Computed values

formula, symmetry, case, method, remark, result, measured
wolframite-type MnMoO4, P2/c, -0.75% biaxial strain in the (001) plane, DFT-PBEsol, -, magnetic moment 0.8 Bohr magnetons per atom, -
InMn4Ti, F-43m, -, DFT-r2SCAN, doubtful, second-order elastic constant C44 57.32 GPa; largest atomic spin magnetic moment 3.749 Bohr magnetons; Poisson's ratio from the Hill-averaged bulk and shear moduli 0.245; longitudinal wave velocity of the polycrystalline aggregate 4.984 km/s; polycrystalline transverse sound velocity 2.897 km/s; θD^el 374.0 K, -
Au2Lu, P6/mmm, uniaxial strain ε = +3.6% along [0001], DFT-PBEsol, -, minimum optical phonon frequency ω_min at the Γ point (imaginary modes negative) 43.59 cm^-1, -
La3TiAl2O9, P-3m1, -1.5% biaxial strain in the (11-20) plane, MACE-MPA-0 (machine-learned potential), -, strain-induced change in total energy 6.269 meV/atom; mean in-plane stress σ∥ (positive = tensile) -5.918 GPa, -
C3H8ClNO4, P2_1/c, at 1 GPa, r2SCAN+D3(BJ), -, electron effective mass 1.26 mₑ, -
CdMgSSe, R3m, uniaxial strain ε = +0.75% along [0001], DD-r2SCANH, -, calculated Eg^dir 2.857 eV, -
C4H20Cl6Ir2O6, P-1, at 2 GPa, HSE06+D3, -, volume per atom 10 Å³ per atom, -
alpha-boron, -, uniaxial strain ε = -0.8% along [11-20], TASK, -, calculated Eg^dir 2.019 eV, "B (amorphous): smallest direct gap 1.38 eV (film, from spectral dependence of imaginary permittivity, optical constants)"